First-principles data

formula & symmetry & system & theory & ¹¹⁵In nuclear quadrupole coupling constant [MHz] & asymmetry parameter of the electric-field-gradient (EFG) tensor & Voronoi atomic spin population ρ [electrons] & s-orbital spin population in the atom's PAW sphere [electrons] & site-projected net spin of p character (PAW sphere) [electrons] \\
\hline
bixbyite In2O3 & Ia-3 & Mo on In's site next to interstitial F, charge 0, spin 1, on the In site with 6 O at a mean 2.19 Å, about C1 symmetry, nucleus: In with 6 O at 2.13 to 2.23 Å, 3.4 Å from the atom with the most spin & HSE06 & 115 & 0.87 & 0.007 & 0.007 & 0.003 \\